Computed values

Calculations on Sn8CuAu (C222, No. 21) with PET-OMat-S (machine-learned potential) (remark: without LO-TO splitting) yield a highest zone-center phonon frequency of 150 cm⁻¹.
With MACE-MPA-0 (machine-learned potential), we obtain for ZnLi2Si3 (P3m1, No. 156) (remark: without LO-TO splitting) a highest zone-center phonon frequency of 328 cm⁻¹.
Calculations on MoW2Si6 (C222, No. 21) with LDA (remark: without LO-TO splitting) yield a highest zone-center phonon frequency of 424 cm⁻¹.
Calculations on MgZnHF3 (Cmcm) with PBEsol (remark: without LO-TO splitting) yield a highest zone-center phonon frequency of 1676 cm⁻¹.
Calculations on W2GeSi3 (Amm2) with PBEsol (remark: without LO-TO splitting) yield a highest zone-center phonon frequency of 421 cm⁻¹.
Calculations on ordered In0.25Ga0.75Se (P21/m, No. 11) with PET-OMAD-S+D3(BJ) (machine-learned potential) (remark: without LO-TO splitting) yield a highest zone-center phonon frequency of 295 cm⁻¹.
With SevenNet-0 (machine-learned potential), we obtain for Fe2CoPd (P4/mmm) (remark: without LO-TO splitting) a highest zone-center phonon frequency of 249 cm⁻¹.
With MEAM (force field), we obtain for Co2Fe2Mn (C2/m, No. 12) (remark: doubtful: it relaxed to a cell whose proportions differ from the given one's by over 8%; without LO-TO splitting) a highest zone-center phonon frequency of 287 cm⁻¹.
With PET-OMAD-S (machine-learned potential), we obtain for GaCuBaP2 (I-4m2, No. 119) (remark: without LO-TO splitting) a highest zone-center phonon frequency of 299 cm⁻¹.
With SevenNet-0 (machine-learned potential), we obtain for Li2ScInO4 (I-4m2) (remark: without LO-TO splitting) a highest zone-center phonon frequency of 532 cm⁻¹.
With EAM (force field), we obtain for Al6Cu2NiCo (P3m1, No. 156) (remark: without LO-TO splitting) a highest zone-center phonon frequency of 318 cm⁻¹.
With MACE-MPA-0 (machine-learned potential), we obtain for Cu3InO2 (R-3m, No. 166) (remark: without LO-TO splitting) a highest zone-center phonon frequency of 610 cm⁻¹.
Calculations on NiCuAl2 (P4/mmm) with LDA (remark: without LO-TO splitting) yield a highest zone-center phonon frequency of 371 cm⁻¹.
Calculations on WSiC2 (P63mc, No. 186) with PBEsol (remark: without LO-TO splitting) yield a highest zone-center phonon frequency of 777 cm⁻¹.
Calculations on Ni4Mn (I4/mmm, No. 139) with MEAM (force field) (remark: without LO-TO splitting) yield a highest zone-center phonon frequency of 303 cm⁻¹.
With PBE, we obtain for Cu3Ni2 (C2/m, No. 12) (remark: without LO-TO splitting) a highest zone-center phonon frequency of 252 cm⁻¹.